[DFT-PBEsol] CaMg₂Ag₄ [I4/mmm, No. 139]: incompressibility = 65 GPa
[DFT-HSE06] Ba₂AgCuSb₂ [P6̄m2, No. 187]: incompressibility = 43 GPa
[rVV10] TiReSSe3 [P3m1]: incompressibility = 41 GPa
[DFT-PBEsol] TaNbCuNi [P4mm, No. 99]: incompressibility = 207 GPa
[DFT-PBEsol] W₂Ru₃Ag₃ [Amm2, No. 38]: incompressibility = 208 GPa
[DFT-PBEsol] Ag₂CdThTe₄ [P2/m, No. 10]: incompressibility = 53 GPa
[WC] SrPbSe₂ [P4/mmm, No. 123]: incompressibility = 50 GPa
[SevenNet-l3i5 (machine-learned potential)] Cs₂ZnF₅ [P4/mmm, No. 123]: incompressibility = 18 GPa
[MACE-MPA-0 (machine-learned potential)] Ti₄AuAsC₂ [P6̄m2, No. 187]: incompressibility = 143 GPa
[rVV10] MgSc₂Te₄ [R3̄m, No. 166]: incompressibility = 34 GPa
[DFT-PBEsol] RhCu₂Al₄ [Cmmm, No. 65]: incompressibility = 139 GPa
[MACE-MPA-0 (machine-learned potential)] AuRhTe₂ [R3̄m, No. 166]: incompressibility = 71 GPa